DFT results

With r2SCAN+rVV10, we obtain for the reaction HfCp2Me2 → C12H15Hf* + H* (by C-H scission; HfCp2Me2 = bis(cyclopentadienyl)dimethylhafnium) at a full inhibitor layer of aniline (bound by aniline → C6H6N* + ½ H2; 1.9 per nm²) on Ru (0001), bare (1.57 nm² cell) a reacting C-H distance at the transition state of 1.46 Å, a reacting H-Ru distance at the transition state of 1.65 Å and a reacting C-Ru distance at the transition state of 2.11 Å.